Task: estimate the hybrid DFT (HSE06) result for a neutral Sb monovacancy (site 3 of 6) in Ga₂Al₂AsSb₃ (Cm, no. 8) (48-atom cell, from the pure elements) (remark: doubtful: it includes the strain energy of another functional's geometry).
Answer: defect formation energy 3.64 eV

Q: What does DFT (PBEsol) give for a (0 1 0) slab of V₅Co (Cmmm, no. 65) (18.3 Å film)?
A: The calculated bandgap energy is 0.00 eV.

Task: estimate the DFT (PBEsol) result for Mo incorporated on the vanadium sublattice in Sc₃VO₇ (C222₁, no. 20) (1 in 4).
Answer: substitutional energy 1.63 eV

Task: estimate the DFT (LDA) result for a (1 1 0) slab of Ca₄ZnAl (P4/mmm, no. 123) (10.4 Å film) (remark: doubtful: it includes the strain energy of another functional's geometry).
Answer: surface energy γ 0.69 J/m²